{"compound": "LaAgZnIn", "space_group": "F-43m", "method": "r2SCAN meta-GGA", "abs. cross section per particle volume (small sphere in water, 400–700 nm) [μm²/μm³]": 20, "abs. cross section per particle volume (small sphere in water, 700–1350 nm) [μm²/μm³]": 4.2}